Computed values

Ni₂Al₃ (#164), Iᵢ defect, alternative low-energy site, I kicks out a host Al atom and occupies its site, coordinated by 5 Ni and 6 Al, 0.28 Å from the nearest ideal Al position, with host Al displaced off-lattice by r2SCAN => ħω_min of the three I normal modes (frozen host) 11 meV, I vibrational energy ħω (middle of three modes, frozen host lattice) 18 meV, vibrational quantum hν of I in a rigid host (stiffest of three modes) 22 meV
RuAl (Pm-3m), I migration by the interstitial mechanism, at rest I takes a site of Al and pushes that atom out, at the highest saddle for diffusion in three dimensions, I next to 4 Ru and 4 Al, host Ru displaced off the lattice sites by r2SCAN => lower vibrational energy ħω of I perpendicular to the migration path (host atoms fixed) 23 meV, ħω of I (stiffer of two modes perpendicular to the path, fixed host) 26 meV
TiSi₂ (#70), Iᵢ diffusion, resting I substituting for Si, which is expelled, axes ordered a shortest to c longest, highest-energy transition state for diffusion in (010), I with 4 Ti and 6 Si nearest neighbours, displaced host Si by r2SCAN => lower vibrational energy ħω of I perpendicular to the migration path (host atoms fixed) 16 meV, ħω of I (stiffer of two modes perpendicular to the path, fixed host) 26 meV